Computed values

Within GGA-PBEsol, aluminum atoms randomly occupying nickel lattice sites in cubic NiAl (Pm-3m, no. 221) (6.1 per 100 lattice sites, or 12% of the Ni sites) is found to have a shortest distance from Ni to the nearest Ni of 2.75 Å, a shortest distance from Ni to the nearest Al of 2.34 Å and a shortest distance from Al to the nearest Al of 2.53 Å.

The reaction EtOH → OEt* + H* (by O-H scission; EtOH = ethanol) on clean (111) facet of Cu (0.88 nm² cell, gas at 10 Pa) was studied in transition-state theory on rev-vdW-DF2//r2SCAN+rVV10 (remark: this method missed its lab check on sticking probabilities; assumes that the H is carried off), where its log10 of the net rate per site in s⁻¹, ignoring competing reactions (150 °C) equals -5.8, its log10 of the net rate per site in s⁻¹, ignoring competing reactions (250 °C) equals -4.4, its log10 of the net rate per site in s⁻¹, ignoring competing reactions (350 °C) equals -3.5 and its log10 of the net rate per site in s⁻¹, ignoring competing reactions (450 °C) equals -2.8.

Within r²SCAN, orthorhombic LiSr2Ge3 (Fmmm, no. 69) (r2SCAN structure, axes a < b < c) is found to have a ballistic conductance per area (across the (001) plane) of 0.0709 ×10¹⁵ S/m², a ballistic conductance per area (across the (100) plane) of 0.109 ×10¹⁵ S/m², a ballistic conductance per area (across the (010) plane) of 0.0540 ×10¹⁵ S/m², a ballistic conductance per area (across the (110) plane) of 0.0871 ×10¹⁵ S/m², a ballistic conductance per area (across the (101) plane) of 0.101 ×10¹⁵ S/m² and a ballistic conductance per area (across the (011) plane) of 0.0674 ×10¹⁵ S/m².

Within PBEsol + defect scattering theory, a substitutional Al impurity at the Co site (Al_Co) in cubic CoSi (P2_13, no. 198) (remark: not checked against measurements; only the initial slope, as a whole at.% may add far less; may not be converged with the cell's size) is found to have a residual resistivity in the dilute limit of 1350 μΩ cm per at.%.